First-principles data

Within optB86b-vdW, vacancy-ordered double perovskite Cs2PdBr6 is found to have a magnetic moment of 0.00 μ_B/atom.